Simulation summary

transition-state theory on optB88-vdW//r2SCAN+rVV10 run on clean Cu(111), reaction HfCp2Cl2 → Hf(C5H5)2Cl* + Cl* (HfCp2Cl2 = dichlorobis(cyclopentadienyl)hafnium) at a full inhibitor layer of butanethiol (bound by BuSH → C4H9S* + ½ H2; 6.1 per nm²), less one molecule per cell,, 1.48 nm² cell, gas at 10 Pa (remark: not checked against measurements; a surface atom is drawn up, over an unknown barrier; an unconfirmed saddle; its electronic state is in doubt; the inhibitors move aside, over an unknown barrier; with estimated vibrations) finished: Arrhenius activation energy of the reaction from the adsorbed state (250 °C) = 2.24 eV, log10 of the rate constant of the reaction from the adsorbed state in s⁻¹ (250 °C) = -9.0, log10 of the forward rate per site in s⁻¹, ignoring the reverse reaction (250 °C) = -15.6